Computed values

When a surface N atom (bonded to 2 H, and to C of the adsorbate; 1.7 Å above the adsorbate-free surface's top heavy atom) beside reacted MeCHO (turned into C2H6NO (with NH2 from the slab, on Si)) on β-Si3N4(0001) slab terminated by 6.0 NH2 and 6.0 NH per square nanometer of surface (at a coverage of 0.67/nm²) is calculated with HSE06 ΔSCF on r2SCAN+rVV10 geometries (remark: its lab check passed, but had no case like this; other products may be lower), the core-level N 1s binding energy (from the vacuum level of the adsorbate-free surface, calibrated to one measured line) is 403.15 eV and the core-level N 1s binding-energy shift (relative to the substrate's own line) is 2.71 eV.
We ran PBEsol ΔSCF on r2SCAN+rVV10 geometries on an N atom (in C4H12NOSi; bonded to 2 C and Si; accepting an H bond from O) of the adsorbed product of the step O-SiH2(NEt2)* + N2O → O-SiH(NEt2)(OH)* + N2 (earlier: SiH2(NEt2)2 binds at O-H and loses NEt2 as HNEt2) on α-cristobalite SiO2(101) surface with 4.9 single silanol groups per nm² (at a coverage of 0.61/nm²) (remark: its lab check passed, but had no case like this; the product may have lower forms) and found that its core-level N 1s binding energy (from the vacuum level of the adsorbate-free surface, calibrated to one measured line) is 404.15 eV.
We ran RPBE ΔSCF on r2SCAN+rVV10 geometries on an N atom (bonded to 3 C; one of 2 alike) of intact adsorbed 1,3-dimethylimidazol-2-ylidene on Ru(0001), with a full layer of H in fcc hollows (coverage 0.99 per nm²) (remark: its lab check passed, but had no case like this; at best metastable, as a reacted form is lower; the hole is probably overscreened in this small cell) and found that its core-level N 1s binding energy (from the Fermi level, calibrated to one measured line) is 400.69 eV.
We ran PBEsol ΔSCF on r2SCAN+rVV10 geometries on an N atom (bonded to 2 C, and to 2 Mo of the surface) of intact adsorbed imidazole on bare Mo(110) (coverage 0.89 per nm²) (remark: its lab check passed, but had no case like this) and found that its core-level N 1s binding energy (from the Fermi level, calibrated to one measured line) is 398.67 eV.
We ran PBEsol ΔSCF on r2SCAN+rVV10 geometries on an N atom (in C9H24HfN3; bonded to 2 C and Hf; one of 2 alike) of the adsorbed product of the step O-H* + Hf(NEtMe)4 → O-Hf(NEtMe)3* + HNEtMe on hydroxyl-covered monoclinic HfO2(001) with a bridging OH density of 7.6 × 10¹⁴ cm⁻² (at a coverage of 0.95/nm²) (remark: its lab check passed, but had no case like this; the product may have lower forms) and found that its core-level N 1s binding energy (from the vacuum level of the adsorbate-free surface, calibrated to one measured line) is 402.46 eV.
We ran r2SCAN ΔSCF on r2SCAN+rVV10 geometries on an N atom (bonded to O, and to 3 Ti of the surface) of intact adsorbed NO on O-terminated TiN(111) (1 ML of O on the sites of the next N layer, with H on one third of the O atoms) (at a coverage of 1.08/nm²) (remark: its lab check passed, but had no case like this; an idealized termination; a bond of the surface opens) and found that its core-level N 1s binding energy (from the Fermi level, calibrated to one measured line) is 397.60 eV, its core-level N 1s binding-energy shift (relative to the substrate's own line) is 0.38 eV, its initial-state part of the N 1s shift (relative to the substrate's own line) is 0.10 eV and its final-state (screening) part of the N 1s shift (relative to the substrate's own line) is 0.28 eV.
We ran r2SCAN ΔSCF on r2SCAN+rVV10 geometries on an N atom (in C2H6N; bonded to 2 C, and to Si of the surface) of reacted SiH3(NMe2) (split into SiH3 (on Si) and C2H6N (on Si)) on clean Si(100)-p(2×2) with buckled dimers (at a coverage of 0.85/nm²) (remark: its lab check passed, but had no case like this; other products may be lower) and found that its core-level N 1s binding energy (from the vacuum level of the adsorbate-free surface, calibrated to one measured line) is 403.24 eV.
When an N atom (in C8H25MoN4; bonded to 2 C and Mo; one of 2 alike) of reacted Mo(NMe2)4 (turned into C8H25MoN4 (with H from the slab, on O)) on Al2O3 (amorphous, 7.2 surface OH per nm²) (at a coverage of 0.90/nm²) is calculated with r2SCAN ΔSCF on r2SCAN+rVV10 geometries (remark: its lab check passed, but had no case like this; one small patch, and a learned potential made the glass; the surface is metastable, as it has a lower form; other products may be lower), the core-level N 1s binding energy (from the vacuum level of the adsorbate-free surface, calibrated to one measured line) is 403.91 eV.
We ran HSE06 ΔSCF on r2SCAN+rVV10 geometries on an N atom (in C8H25N4Sn; bonded to 2 C and Sn; one of 2 alike) of reacted Sn(NMe2)4 (turned into C8H25N4Sn (with H from the slab, on Ga and O)) on InGaZnO4 (amorphous, 6.9 surface OH per nm²) (at a coverage of 0.86/nm²) (remark: its lab check passed, but had no case like this; one small patch, and a learned potential made the glass; the surface is metastable, as it has a lower form; other products may be lower) and found that its core-level N 1s binding energy (from the vacuum level of the adsorbate-free surface, calibrated to one measured line) is 403.40 eV.
When the AlN(10-10) surface with every topmost Al capped by one OH and every topmost N by one H is calculated with r2SCAN ΔSCF on r2SCAN+rVV10 geometries (remark: its lab check passed, but had no case like this; the surface is metastable, as it has a lower form), the core-level N 1s binding energy (interior line, about 6 Å deep, from the vacuum level, calibrated to one measured line) is 401.78 eV.